DFT results

With HSE06 on r²SCAN geometries, we obtain for a Ga atom (bonded to 5 O at 1.83 to 2.02 Å) in amorphous indium gallium zinc oxide with an atomic ratio of In:Ga:Zn = 1:4:1 (defect-free quenched configuration #1) (remark: such values missed their lab check; a learned potential made the glass) a quadrupole coupling C_Q of ⁷¹Ga of -19.5 MHz.